VMoSi2Ge2 [Cm] by r²SCAN → atomic volume 13.9 Å3/atom